First-principles data

Formula & Space group & Case & Functional & Size of cubic forces relative to harmonic forces in per cent for classical thermal motion & Percent of heat-carrying phonon scattering due to four-phonon processes & 100 × κ$_C$/(κ$_P$ + κ$_C$) \\
\hline
As2 S1 Se2 & C2/m & 300 K & r2SCAN+rVV10 & 17 & 18 & 16 \\
nickel gold fluoride (NiAuF) & Pmn2$_1$ & 300 K & DFT (r2SCAN) & 26 & 9 & 5 \\